Simulation summary

[B3LYP] lithium azide (LiN3) [C2/m, no. 12]: calculated E_gap = 5.36 eV